{"formula": "a-Al2O3 (7.2 OH/nm²)", "case": "MoCl5 adsorbed on a full inhibitor layer of butanoic acid (bound by nPrCOOH + OH* → C4H7O2* + H2O; 4.5 per nm²), less one molecule per cell,, slab cell with a surface area of 1.11 nm²", "xc": "transition-state theory on optB88-vdW//r²SCAN+rVV10", "remark": "not checked against measurements; one patch of a glass that a learned potential made; the reference layer relaxed to a lower form; the slab has a lower form; with estimated vibrations", "activation energy for molecular desorption from the Arrhenius equation at 400 °C [eV]": 1.56, "log10 of the first-order rate constant for molecular desorption in s⁻¹ at 250 °C": 2.1, "log10 of the first-order rate constant for molecular desorption in s⁻¹ at 400 °C": 5.5, "log10 of the first-order rate constant for molecular desorption in s⁻¹ at 550 °C": 7.6}
{"formula": "wurtzite AlN with 16.7% B on the cation sublattice", "case": "(0001) film, in-plane biaxial strain 0%, a single quasi-random Al40B8N48 configuration", "xc": "HSE06 on r²SCAN+rVV10 geometries", "remark": "this method missed its lab check", "calculated E_gap (counting any defect levels) [eV]": 5.76}
{"formula": "the gas-phase dissociative electron attachment e⁻ + SiMe2(NMe2)2 → SiMe(NMe2)2⁻ + CH3", "xc": "ωB97M-V//ωB97X-D3(BJ)", "remark": "not checked against measurements", "0 K thermochemical threshold energy [eV]": 2.99}
{"formula": "molybdenum phosphide", "sg": "P-6m2", "case": "freestanding 0.8-nm-thick (0001)-oriented thin film, 5 atomic layers, Mo-terminated on both sides, ordered H adlayer of 5.5 atoms/nm² on the top surface, T = 300 K, transport along [1-100]", "xc": "RPBE on rescaled r²SCAN geometries", "remark": "not checked against measurements; functionals differ widely on its moments", "ballistic conductance divided by width (G_b/W) [G₀/nm]": 8.29, "ballistic electrical conductance divided by cross-section area [×10¹⁵ S/m²]": 0.803, "area-normalized ballistic conductance relative to bulk": 1.34, "σ/σ_bulk in the constant relaxation time approximation with τ = τ_bulk": 0.543, "ballistic conductance normalized to the clean-film value in the same crystallographic direction": 0.811}
{"formula": "reaction Ir(cod)(Cp)* + O* → Ir(Cp)* + cyclo[CH(O)CH2CH2CHCHCH2CH2CH]* on Ir(111)", "case": "cod: 1,5-cyclooctadiene", "xc": "r²SCAN+rVV10//rev-vdW-DF2", "remark": "the same calculation in rev-vdW-DF2 missed its lab check; the path may rise further; only an estimate, as no saddle converged", "E_TS − E_IS, with the reactants adsorbed separately as the initial state [eV]": 0.18}
{"formula": "Zr-doped SrTiO3 perovskite (2 Zr replacing Ti per 8 f.u.)", "case": "single SQS, relaxed to zero stress", "xc": "HSE06 on r²SCAN+rVV10 geometries", "remark": "not checked against measurements", "ΔE_f w.r.t. 0.75 SrTiO3 + 0.25 SrZrO3 (both perovskite) [meV per formula unit]": 65.0}
{"formula": "Ni(CH2CHCH2)Cp adsorbed on Al/Ni-terminated NiAl(110) precovered with 0.6 Ni(Cp) per nm²", "case": "lateral cell area: 1.64 nm²", "xc": "optB88-vdW//rev-vdW-DF2", "remark": "the same calculation in rev-vdW-DF2 missed its lab check on clean surfaces", "formation energy (against Ni(CH2CHCH2)Cp(g)) [eV]": -0.87}
{"formula": "hexagonal GaN (P63mc) with Sn substituting for 2.78% of the Ga atoms (1.2×10²¹ cm⁻³)", "case": "periodic dopants in the neutral charge state, lattice vectors of the r2SCAN-relaxed undoped host, spin-orbit effects omitted", "xc": "LAK on r²SCAN geometries", "remark": "not checked against measurements", "v_doped/v_undoped (band velocity at the Fermi surface, supercell folding corrected)": 0.93, "spectral weight of the unfolded band at the Fermi surface [%]": 79, "Sn character of the band at the Fermi surface [%]": 9.0, "replaced-atom character of the undoped band at the Fermi surface [%]": 1.0}
{"formula": "HZO", "sg": "Pc", "case": "substitutional Al impurity at the Zr site (AlZr), polar orthorhombic phase, Hf and Zr in alternate (001) planes, charge 0, spin 1/2, about C1 symmetry, nucleus: Zr with 7 O at 2.04 to 2.29 Å, 3.68 Å from the atom with the most spin", "xc": "r²SCAN on HSE06 geometries", "remark": "a lower, rearranged state exists; the isotropic part lacks core polarization; in a test radical the isotropic part was over 25% off the all-electron value", "⁹¹Zr anisotropic hyperfine coupling constant b (A∥ = a + 2b) [MHz]": 0.16}
{"formula": "third transition state in the aqueous cleavage of the Si-N bond of Si(NH2)2(OH)-NHSiH3 (a cluster model of silicon nitride) by acetic acid", "case": "3 further explicit waters, etchant at 1 mol/L, associative path; at this point: H transfer", "xc": "ωB97M-V/SMD//B3LYP-D4", "Wiberg bond index of the Si–N bond to the leaving group": 0.76, "IAO atomic charge at the Si centre [e]": 1.78, "partial charge on the leaving nitrogen from intrinsic atomic orbital analysis [e]": -1.18}
{"formula": "amorphous In-Ga-Zn-O (In:Ga:Zn = 4:2:3)", "case": "In atom (bonded to 6 O; 3.96 Å from the defect) at interstitial H (charge +1; as a hydroxyl; nearest metals In at 2.6 Å, In at 2.6 Å, In at 2.7 Å, Ga at 2.8 Å and In at 3.0 Å)", "xc": "LAK on r²SCAN geometries", "remark": "such values missed their lab check, which had only other elements; a learned potential made the glass", "QCC C_Q for In-115 [MHz]": 193}
{"formula": "oxygen vacancy near the a-Al2O3/a-SiO2 interface", "case": "3-coordinated site (all Al) in amorphous Al2O3, 3.7 Å away from interface 1", "xc": "TASK", "remark": "one site in one model; a metastable level in HSE06; the same calculation in HSE06 missed its lab check", "+1/0 trap level above the valence band edge of amorphous Al2O3 [eV]": 2.15}
{"formula": "second transition state in the aqueous cleavage of the Hf-O bond of Hf(OH)3-OY(OH)2(H2O) (a cluster model of doped or mixed HfO2) by HF with H3O⁺", "case": "3 further explicit waters, etchant at 1 mol/L, its parts already together, a path on which the metal first binds the new group; at this point: 2 H transfers", "xc": "ωB97M-V/SMD//B3LYP-D4", "Wiberg bond index of the Hf–O bond to the leaving group": 0.22, "IAO atomic charge at the Hf centre [e]": 1.79, "partial charge on the leaving oxygen from intrinsic atomic orbital analysis [e]": -0.69}
{"formula": "rutile tin dioxide", "case": "substitutional B impurity at the Sn site (BSn), net charge -1, off-centre B in the optimised geometry, akin to an interstitial with an adjacent vacancy", "xc": "PBEsol", "minimum boron–oxygen separation within the combined coordination environment of B and its starting site [Å]": 1.41, "longitudinal spring constant between boron and its nearest oxygen atom among the neighbors of its relaxed and initial positions [eV/Å²]": 18.0, "d(B–O) for the 2nd–3rd closest O neighboring B or its starting site [Å]": 1.42, "k_stretch(B–O) for the 2nd–3rd nearest O neighbouring B or its starting site [eV/Å²]": 16.3, "distance r(B–O) to the 4th–5th closest O (counting the neighbours of B and those of its starting position) [Å]": 2.87, "B–O stretching force constant for the 4th to 5th nearest O among the neighbors of B and of its initial site [eV/Å²]": -0.9}
{"formula": "monoclinic (P21/c) ZrO2", "case": "clamped to the polar phase's (001) plane at -1% biaxial strain, in its own lowest orientation", "xc": "HSE06 on r²SCAN+rVV10 geometries", "remark": "not checked against measurements", "energy difference from the polar Pca2_1 film, E − E_film(Pca2_1) [meV per formula unit]": -50.4}
{"formula": "amorphous In-Ga-Zn-O (In:Ga:Zn = 5:1:3)", "case": "O atom (bonded to 2 In and 2 Zn; 3.97 Å from the defect) at interstitial H (charge +1; as a hydroxyl; nearest metals Ga at 2.4 Å, Zn at 2.5 Å, Zn at 2.6 Å, Zn at 3.1 Å and Ga at 3.2 Å)", "xc": "LAK on r²SCAN geometries", "remark": "such values missed their lab check; a learned potential made the glass; includes a lasting rearrangement of the glass", "¹⁷O C_Q [MHz]": 1.69}
{"formula": "amorphous In-Ga-Zn oxide (In:Ga:Zn = 1:3:2)", "case": "O atom (bonded to 2 Ga and 1 Zn; 3.97 Å from the defect) at interstitial H (charge +1; as a hydroxyl; nearest metals Ga at 2.3 Å, Zn at 2.4 Å, Zn at 2.7 Å, Zn at 2.7 Å and Ga at 3.2 Å)", "xc": "r2SCAN", "remark": "such values missed their lab check; a learned potential made the glass", "¹⁷O C_Q [MHz]": 4.52, "quadrupolar asymmetry parameter η_Q": 0.45}
{"formula": "α-quartz SiO2", "sg": "P3221", "case": "As on Si's site next to F on O's site, charge -1, spin 1/2, about C1 symmetry, nucleus: O with 2 Si at 1.60 to 1.61 Å, 3.45 Å from the atom with the most spin", "xc": "r²SCAN on HSE06 geometries", "remark": "this charge is never the stable one", "e²qQ/h for ¹⁷O [MHz]": -5.11, "atomic spin population (Voronoi partitioning) [electrons]": 0.019}
{"formula": "gaseous AlMe2(NHtBu)", "case": "name: (tert-butylamido)dimethylaluminium", "xc": "PBE0-D3(BJ)//ωB97X-D3(BJ)", "vertical IP [eV]": 8.34}
{"formula": "wurtzite AlN alloyed with Zn and V at 8.33% and 4.17% of the cation sites, respectively", "case": "zero stress, one Al42Zn4V2N48 special quasirandom structure (SQS)", "xc": "HSE06 on r²SCAN+rVV10 geometries", "remark": "this method missed its lab check", "calculated E_gap (counting any defect levels) [eV]": 2.75}
{"formula": "gas-phase reaction ScMe3 + NH3 → ScMe2(NH2) + CH4", "xc": "ωB97M-V//PBE0-D3(BJ)", "remark": "not checked against measurements; the reactants first form a complex; the barrier from the reactants' complex may be much higher", "apparent enthalpy barrier of the single step at 298 K, relative to infinitely separated reactants [kJ mol⁻¹]": -57.9, "G_TS − ΣG(separated reactants) at 298 K and 1 bar, one step [kJ mol⁻¹]": -10, "G_TS − ΣG(separated reactants) at 500 K and 1 bar, one step [kJ mol⁻¹]": 22, "G_TS − ΣG(separated reactants) at 700 K and 1 bar, one step [kJ mol⁻¹]": 54}
{"formula": "gaseous Cr(CO)4", "case": "name: tetracarbonylchromium", "xc": "PBE0-D3(BJ)//ωB97X-D3(BJ)", "electronic spin-state splitting (quintet minus singlet) [eV]": 0.33}
{"formula": "the reaction CH3N(CH3)CH2C(CH2)O* + O* → CH3N(CH3)CHC(CH2)O* + OH* on Cu(111)", "xc": "r²SCAN+rVV10//rev-vdW-DF2", "remark": "not checked against measurements", "ΔE of reaction with adsorbates at infinite separation [eV]": -0.05}
{"formula": "YCuP2", "sg": "P4/nmm", "case": "r2SCAN-optimized geometry", "xc": "HSE06 + Boltzmann transport with a constant relaxation time", "remark": "the same calculation in r2SCAN missed its lab check on Hall coefficients for a constant mean free path; the mean Hall coefficient's sign depends on the scattering that is assumed; so anisotropic that a polycrystal's value can lie far from the mean; numerically unsure, as it hardly conducts in one direction", "low-field ordinary Hall constant at 295 K for a field applied along the a direction (positive if hole-like) [×10⁻¹⁰ m³/C]": -5.75, "ordinary weak-field Hall coefficient at 295 K with the field along the c axis (negative for electron-like carriers) [×10⁻¹⁰ m³/C]": 0.712, "ordinary Hall effect (OHE) coefficient averaged over orientations at 295 K (weak field, negative for electrons) [×10⁻¹⁰ m³/C]": -3.60}